First-principles data

Task: estimate the r²SCAN+rVV10 result for the band of the C-C stretch of CH bonded to two C and Hf (the lower in wavenumber of 2 such; 2 modes per cell) at the reacting site after the step O-H* + HfCp2Cl2 → O-Hf(C5H5)2Cl* + HCl on OH-terminated α-cristobalite SiO2(101) with 4.9 single Si-OH groups per nm² (cell area 1.6 nm²) (remark: the product may have lower forms).
Answer: mean internuclear distance r of the bonds taking part in the stretch 1.415 angstrom and k∥ (Cartesian, interatomic, along the bond) 29.3 eV/Å²